First-principles data

When bilayer ZnCl2 on PtS2 (CdI2-type, parallel, AbC AbC) (sites lettered from the bottom, anions in capitals, strained to a common lattice) is calculated with r2SCAN+rVV10 (remark: not checked against measurements), the calculated Eg is 2.01 eV.
We ran optB88-vdW//rev-vdW-DF2 on SiI3CH3 adsorbed on Si/Ti-terminated Ti5Si3(0001) (remark: the same calculation in rev-vdW-DF2 missed its lab check on binding energies; the program warned about an electronic state; some starts fell apart, so it may be short-lived) and found that its harmonic Gibbs free energy of adsorption at 10 Pa and 200 °C is -0.48 eV, its harmonic Gibbs free energy of adsorption at 10 Pa and 300 °C is -0.21 eV and its harmonic Gibbs free energy of adsorption at 10 Pa and 400 °C is 0.06 eV.
When MeCpH adsorbed on Ir(100) (MeCpH: 1-methylcyclopentadiene) is calculated with detailed balance with unit sticking on RPBE//rev-vdW-DF2 (remark: the same calculation in rev-vdW-DF2 missed its lab check on binding energies), the log10(k_des/s⁻¹) at 200 °C is 4.8, the log10(k_des/s⁻¹) at 300 °C is 7.3 and the log10(k_des/s⁻¹) at 400 °C is 9.0.
We ran r2SCAN on Mg on In's site next to N on O's site in bixbyite In2O3 (space group Ia-3) (charge +2, C1 symmetry, local vibrational mode: the 2nd highest of 2, in a phonon gap) (remark: may lie within the host's longitudinal optical band) and found that its KE(defect N)/KE(mode) is 0.45, its mode kinetic energy fraction on O at 1.26 Å from the defect's N is 0.10, its mode kinetic energy fraction on O at 1.99 Å from the defect's Mg is 0.05, its KE(defect Mg)/KE(mode) is 0.03 and its tilt of the defect N atom's oscillation direction away from ⟨100⟩ is 12 deg.
When an O atom (neighbours Zn at 1.89 Å (which has 4 O), In at 2.02 Å (4 O), In at 2.11 Å (5 O); 3.56 Å from the defect) at an O vacancy holding one H (charge +1; as H on metal; the missing O was bonded to 1 In, 2 Ga and 1 Zn; nearest metals Ga at 1.8 Å, In at 2.0 Å, Ga at 2.6 Å, Zn at 3.1 Å and Ga at 3.2 Å) in amorphous In-Ga-Zn oxide (In:Ga:Zn = 3:2:1) is calculated with HSE06 on r2SCAN geometries (remark: such values missed their lab check; a learned potential made the glass), the ¹⁷O quadrupole coupling C_Q (eQV_zz/h) is 4.47 MHz and the electric field gradient asymmetry parameter is 0.73.
When a Si dangling bond back-bonded to three N atoms near the Si3N4/GaN(1-100) interface (4.5 Å into the amorphous Si3N4 from interface 1, Fermi level at the VBM of GaN, against H2 molecules) is calculated with r2SCAN (remark: one site in one model; not checked against measurements), the E_form(q = +1) with respect to the H-passivated site is -0.96 eV, the E_form(q = 0) with respect to the H-passivated site is 1.51 eV and the E_form(q = -1) with respect to the H-passivated site is 4.21 eV.
When a vanadium-on-Si substitution in sinoite (disilicon dinitride oxide) (charge -1, spin 1, about C1 symmetry, nucleus: Si with 1 O at 1.63 Å and 3 N at 1.67 to 1.74 Å, 3.02 Å from the atom with the most spin) is calculated with DD-PBE0 on HSE06 geometries, the net spin within the atom's Voronoi cell is 0.005 electrons.
When the band of the O-H stretch of weakly hydrogen-bonded OH bonded to Si (3 modes per cell) at the reacting site before the step O-HfBr3* + H2O → O-HfBr2(OH)* + HBr (earlier: HfBr4 binds at O-H and loses Br as HBr) on α-cristobalite SiO2(101) with 4.9 single silanols per nm² (1.6 nm² cell) is calculated with r2SCAN+rVV10, the ⟨d⟩ of the stretching bonds is 0.964 angstrom, the bond-projected interatomic force constant in Cartesian coordinates is 48.7 eV/Å² and the d(H···Br/O) is 2.54 angstrom.